Simulation summary

Crystal; Space group; System; experimental value; Functional; Heat of formation [eV atom⁻¹]
Cs5Ti4O6F9; P6_3/mmc, hexagonal; NSP calculation; -; HSE06; -3.09
AlSiTe; R-3m, rhombohedral; -; -; r2SCAN; -0.31
Cd16Ga16O15N16Te; P1, triclinic; -; -; HSE06; -0.74
Mg3Sb2As2O6F6; Fmm2, orthorhombic; -; -; r2SCAN+rVV10; -2.52
Os4PbSb12; Im-3, cubic; -; -; r2SCAN; 0.00
Ce6NbO12; R-3, rhombohedral; -; -; r2SCAN; -3.64
Mn3Pd2; Cmcm, orthorhombic; -; -; r2SCAN+rVV10; -0.39
KLa6O9; R-3m; -; -; r2SCAN; -3.37
Ni3Ga2GeSi3; Pmmn, orthorhombic; -; -; r2SCAN; -0.35
Eu2RuH6; Fm-3m; -; -; r2SCAN+rVV10; -0.70
Y7Ir6; R-3m, rhombohedral; -; -; r2SCAN; -0.87
3R-CuAlO2; -; -; -; r2SCAN; -2.29
triclinic FeVO4; P-1, triclinic; -; formation enthalpy = -277.72 kcal/mol (298 K); r2SCAN+U+rVV10; -2.05
Ta3Se; P4/nmm; -; -; r2SCAN+rVV10; -0.41
SmRhIn; P-62m, hexagonal; -; -; r2SCAN; -0.83
MgCdZn2S4; I-4, tetragonal; -; -; r2SCAN+rVV10; -1.08
NaCa2Mg8Rh4; I4/mmm; -; -; r2SCAN; -0.30
Y3ScTi4O14; C2/c, monoclinic; -; -; r2SCAN; -3.61
CsPt8Si8; P4/m, tetragonal; -; -; r2SCAN; -0.64
TiV2Tc2Co; Pmma, orthorhombic; -; -; r2SCAN; -0.41
AlSbO4; P2_1/c, monoclinic; -; -; PBE0; -2.15
KNa3Sn4O4F12; Pmc21; -; -; HSE06; -2.45
W2O3(BO3)2; R32, rhombohedral; -; -; r2SCAN+D4; -2.34
MoTe2O7; P2_1/c, monoclinic; -; -; r2SCAN; -1.47
RuRh2; P-3m1; -; -; PBEsol; 0.01
Ac2NiPdIn; Amm2, orthorhombic; -; -; r2SCAN; -0.59
NiPt3; R-3m, rhombohedral; -; -; r2SCAN; -0.07
Ir2Be2Zn; P4/mbm, tetragonal; -; -; r2SCAN; -0.48
MgGa2S4; R-3m; -; -; HSE06+D3; -1.08
Pb8Zr7TcO23F; P1, triclinic; -; -; r2SCAN; -2.57
V6GeSi; Pm-3, cubic; -; -; r2SCAN; -0.45
In2(CN2)3; P6_3/mcm, hexagonal; -; -; r2SCAN+rVV10; 0.00